First-principles data

With r²SCAN on HSE06 geometries, we obtain for the complex formed by a substitutional silicon impurity at the gallium site and a substitutional lithium impurity at the gallium site in β-gallium oxide (charge +1, spin 1, on the Ga site with 4 O at a mean 1.84 Å and the Ga site with 4 O at a mean 1.84 Å, about C1 symmetry, nucleus: Si with 4 O at 1.61 to 1.67 Å, part of the defect, 3.52 Å from the atom with the most spin) (remark: the isotropic part lacks core polarization) an isotropic part of the ²⁹Si hyperfine tensor of 0.18 MHz and an anisotropic HF interaction constant b for ²⁹Si (defined by A∥ = a + 2b) of -0.18 MHz.
With DD-PBE0 on HSE06 geometries, we obtain for interstitial Ir in β-Si3N4 in P63/m (charge -2, spin 1/2, about C3h symmetry, nucleus: Si with 4 N at 1.71 to 1.74 Å, 3.98 Å from the atom with the most spin, mean of 6 alike) (remark: this charge is never the stable one; the isotropic part lacks core polarization) an isotropic part of the ²⁹Si hyperfine tensor of 1.08 MHz and an anisotropic HF interaction constant b for ²⁹Si (defined by A∥ = a + 2b) of -0.34 MHz.